Computed values

With DFT (r2SCAN), we obtain for LaGa in Pm-3m (remark: metallic, and in good metals electrons carry most of the heat) a Pugh ratio (K/G) of 1.84, a P-wave velocity VP of 3.89 km s⁻¹, a transverse speed of sound of 2.18 km s⁻¹, an average sound speed v_avg of 2.43 km s⁻¹, a Debye temp. of 241 K and a κ_min of 0.51 W/m-K. With DFT (r2SCAN), we obtain for Mg2Pt2Zn in Immm (remark: metallic, and in good metals electrons carry most of the heat) a Pugh ratio (K/G) of 2.53, a P-wave velocity VP of 4.22 km s⁻¹, a transverse speed of sound of 2.15 km s⁻¹, an average sound speed v_avg of 2.40 km s⁻¹, a Debye temp. of 278 K and a κ_min of 0.72 W/m-K. With DFT (r2SCAN), we obtain for V2WCr in Immm (remark: metallic, and in good metals electrons carry most of the heat) a Pugh ratio (K/G) of 4.25, a P-wave velocity VP of 5.54 km s⁻¹, a transverse speed of sound of 2.34 km s⁻¹, an average sound speed v_avg of 2.65 km s⁻¹, a Debye temp. of 333 K and a κ_min of 1.0 W/m-K. With r2SCAN+U, we obtain for Zn3Cr4(PO4)6 in P-1 a Pugh ratio (K/G) of 2.05, a P-wave velocity VP of 7.68 km s⁻¹, a transverse speed of sound of 4.18 km s⁻¹, an average sound speed v_avg of 4.66 km s⁻¹, a Debye temp. of 628 K and a κ_min of 1.8 W/m-K. With DFT (r2SCAN), we obtain for Cr2PdC in R3m (remark: metallic, and in good metals electrons carry most of the heat) a Pugh ratio (K/G) of 2.54, a P-wave velocity VP of 5.54 km s⁻¹, a transverse speed of sound of 2.82 km s⁻¹, an average sound speed v_avg of 3.16 km s⁻¹, a Debye temp. of 410 K and a κ_min of 1.2 W/m-K. Calculations on Y5CuAu4 in P4/mmm with DFT (r2SCAN) (remark: metallic, and in good metals electrons carry most of the heat) yield a Pugh ratio (K/G) of 2.58, a P-wave velocity VP of 3.79 km s⁻¹, a transverse speed of sound of 1.92 km s⁻¹, an average sound speed v_avg of 2.15 km s⁻¹, a Debye temp. of 226 K and a κ_min of 0.53 W/m-K. Calculations on Y3Mg3CuAu2 in P-62m with DFT (r2SCAN) (remark: metallic, and in good metals electrons carry most of the heat) yield a Pugh ratio (K/G) of 2.70, a P-wave velocity VP of 4.04 km s⁻¹, a transverse speed of sound of 2.01 km s⁻¹, an average sound speed v_avg of 2.26 km s⁻¹, a Debye temp. of 239 K and a κ_min of 0.57 W/m-K. With DFT (r2SCAN), we obtain for La3Rh8Au in R-3m (remark: metallic, and in good metals electrons carry most of the heat) a Pugh ratio (K/G) of 3.24, a P-wave velocity VP of 4.43 km s⁻¹, a transverse speed of sound of 2.07 km s⁻¹, an average sound speed v_avg of 2.34 km s⁻¹, a Debye temp. of 263 K and a κ_min of 0.68 W/m-K.